{"formula": "TiCoNi2Si2(010)", "sg": "Pmc21", "case": "film 20.5 angstroms in thickness", "xc": "LDA", "density of states N(E) averaged over approximately EF ± 0.2 eV [states/eV per atom]": 0.797}
{"formula": "PtCu2", "sg": "P21/m", "case": "(010) surface, 6.8 Å film", "xc": "GGA-PBEsol", "density of states N(E) averaged over approximately EF ± 0.2 eV [states/eV per atom]": 0.503}